crystal, space group, system, method, remark, result
cubic GaAs, -, "K(Ga) center, charge -2, K relaxed off the site", r²SCAN, "rough, as an atom is too loosely held to be harmonic", on-site force constant of K along the softest direction 2.9 eV/Å²; middle eigenvalue of the on-site force-constant matrix of K 2.9 eV/Å²; on-site IFC of K (stiffest axis) 8.5 eV/Å²
"thermal ALD of Ir on Ir(111) from IrH(PF3)4, then CH3CH2I, then H2", -, "doses: 10 Pa for 2 s then 100 Pa for 10 s then 100 Pa for 10 s, with 5 s purges", a mean-field microkinetic model on optB88-vdW//rev-vdW-DF2 (worse than guessing on published processes), this model missed its lab check; self-limited growth; growth that counts as self-limited may still rise with the dose, "net GPC (Ir, 300 °C) 0.16 atoms/nm²"
the gas-phase dissociative ionization e⁻ + TiF(OH) → TiF + OH⁺ + 2 e⁻, -, -, PBE0-D3(BJ)//ωB97X-D3(BJ), not checked against measurements, 0 K thermochemical limit for the reaction 18.03 eV
InGaZnO4, P2/m, "vacancy of Ga, with its cations ordered, net spin 1 μB at charge -2 and 0 μB at charge -3", r²SCAN, "one charge is never the lowest (negative U); the same atoms are lower as another defect; less sure for a partly filled level; from an extrapolated curve; such barriers missed their lab check, and real ones can be far lower", "classical hole trapping barrier from configuration-coordinate potential energy curves, defect charge -3 before capture 0.25 eV"
the reaction Ru(tmm)(CO)3* → Ru(tmm)(CO)2* + CO* on Ru(0001) precovered with 7.5 NH per nm², -, "1.59 nm² cell, tmm: trimethylenemethane", harmonic transition-state theory on optB88-vdW//rev-vdW-DF2, "the same calculation in rev-vdW-DF2 missed its lab check on clean surfaces' barriers; the barrier may be too high, as the path starts above the reactants' lowest state; an earlier saddle may be higher; may be too fast, as any rise to the separated fragments isn't counted", "log10 of the forward rate constant in s⁻¹ at 200 °C 8.2; log10 of the forward rate constant in s⁻¹ at 300 °C 9.2; log10 of the forward rate constant in s⁻¹ at 400 °C 9.9; log10 of the reactive sticking coefficient at 300 °C, neglecting site blocking by the layer 0.0"
"aq. Br2 oxidation of GeH2(OH)-SGeH3 (Ge-S bond, GeS2 cluster model)", -, "3 further explicit waters, etchant at 1 mol/L, multistep oxidation", r2SCAN-D4/SMD//B3LYP-D4, this method missed its lab check, "ΔG of the reactant complex vs. separated reactants (25 °C) 28.2 kJ/mol; Gibbs energy at 25 °C of intermediate 1 (bond not yet cleaved) with respect to the infinitely separated reactants -14.2 kJ/mol; relative free energy of the bond-cleaved second intermediate bearing a new group on its center (25 °C, sum of isolated reactants set to zero) -36.4 kJ/mol; INT3 free energy at 25 °C referenced to infinitely separated reactants (after bond scission, with a new group on the reaction center) -38.3 kJ/mol; relative Gibbs energy of the post-reaction complex (25 °C, separated reactants as zero) -50.5 kJ/mol"
fluorinated rutile SnO2(110) surface with F coverage of 9.3 nm⁻², -, "reaction Sn* + 4 F* + 4 Al(CH3)3(g) → Sn vacancy + Sn(CH3)4(g) + 4 AlF(CH3)2(g) at a top Sn atom (originally bonded to 5 O and 1 F), 1.29 nm² cell", HSE06-D3(BJ)//r2SCAN+rVV10, r2SCAN+rVV10 missed its lab check on which materials etch; sensitive to the slab's thickness; the last uptake includes an O atom's return to its site, energy of the overall reaction per atom removed 0.29 eV
the gas-phase dissociative electron attachment e⁻ + ZnMe(SiCl3) → ZnMe⁻ + SiCl3, -, -, ωB97M-V//ωB97X-D3(BJ), not checked against measurements, 0 K thermochemical limit for the reaction 2.35 eV
intermediate in the aqueous cleavage of the Si-O bond of Si(OH)3-OTi(OH)3 (a cluster model of a silicate of Ti) by F⁻, -, "3 further explicit waters, etchant at 1 mol/L, associative path; at this point: adduct", ωB97M-V/SMD//B3LYP-D4, -, Si-O Wiberg bond order (bond to the leaving group) 0.57; net atomic charge of the silicon centre from intrinsic atomic orbitals 1.91 e; net atomic charge of the leaving O from IAO population analysis -0.83 e; Wiberg bond index of the newly formed Si–F bond 0.47
VSi2, P6222, "randomly placed interstitial O atoms, 3.2 per 100 lattice sites", PBEsol, the interstitials may not be on their most stable site, mass per unit volume 4.70 g/cm3; volume change relative to the perfect crystal with the same number of lattice sites (uncertainty at least 0.5 percentage points) 2.4 %
AlN(10-10) clean surface, -, "reaction In (adatom) + Al (top layer) → In (top layer) + Al (adatom) (an adatom's exchange into the top layer), 1.23 nm² cell", r2SCAN+rVV10, -, ZPE contribution to the activation energy -0.07 eV; ΔE_ZPE of the reaction -0.04 eV
cubic BAs, -, Mo(B) center, DD-RSH-CAM, less sure for a partly filled d or f shell, (1+/0) CTL above the VBM 0.65 eV; (1+/0) CTL below the CBM 1.15 eV; (0/1−) CTL above the VBM 1.27 eV; (0/1−) CTL below the CBM 0.53 eV
rutile GeO2, -, "Sb(Ge) center, charge +1, no free-carrier scattering, 1e20 defects/cm³", HSE06 (partly with r2SCAN force constants) + T-matrix and Boltzmann transport, the same calculation in r2SCAN missed its lab check on dopants that give free carriers, mean inverse phonon lifetime at 1.5 THz from the defect mass difference alone 0.080 ns⁻¹; mean inverse phonon lifetime at 2 THz from the defect mass difference alone 0.28 ns⁻¹; mean inverse phonon lifetime at 3 THz from the defect mass difference alone 2.3 ns⁻¹; mean inverse phonon lifetime at 4 THz from the defect mass difference alone 19 ns⁻¹; mean inverse phonon lifetime at 6 THz from the defect mass difference alone 28 ns⁻¹; mean inverse phonon lifetime at 8 THz from the defect mass difference alone 16 ns⁻¹
the gas-phase reaction [W(OH)5]2 → 2 W(OH)5, -, -, a collision-limit estimate on r2SCAN-D4//PBE0-D3(BJ), not checked against measurements; a ground state's spin is unsure, "log10(k∞,max/s⁻¹) at 200 °C 9.2; log10(k∞,max/s⁻¹) at 300 °C 11.1; log10(k∞,max/s⁻¹) at 400 °C 12.5"
zinc-blende SiC, -, "Mn on C's site, charge +1, 2 unpaired electrons, Mn relaxed off the site, like an interstitial beside a vacancy, no free-carrier scattering", HSE06 (partly with r2SCAN force constants) + T-matrix and Boltzmann transport, "the same calculation in r2SCAN missed its lab check on dopants that give free carriers; the defect's scattering is probably a little low; leaves out scattering by the defect's spin or reorientation; may not be converged in the phonon mesh; rough, as it's largely extrapolated to long waves; from a small supercell, whose images affect the defect strongly", "k_L (300 K, defect conc. 1e21 cm⁻³) 74.4 W/mK"
"bare copper(111) versus amorphous SiO2, OH coverage 4.1 nm⁻²", -, "initial uptake of trimethylaluminium after the inhibitor (dimethylamino)trimethylsilane (100 Pa; a full layer wherever it stays), precursor at 10 Pa", transition-state theory on optB88-vdW//r2SCAN+rVV10 (no better than guessing on published processes), "r2SCAN+rVV10 missed its lab check on sticking probabilities; first steps on ideal surfaces, not a film's selectivity; one patch of a glass that a learned potential made; the limits are for a further step that takes 1 s or no time; the slab has a lower form; this approach missed its lab check on selectivity; uptake on Cu(111) may be too high; uptake on SiO2 is rough", "log10 uptake-rate ratio, Cu(111) over SiO2, at 150 °C (lower bound) 5.3; log10 uptake-rate ratio, Cu(111) over SiO2, at 250 °C (lower bound) 4.9; upper limit of log10(R_Cu(111)/R_SiO2) for uptake at 150 °C 14.0; upper limit of log10(R_Cu(111)/R_SiO2) for uptake at 250 °C 12.7"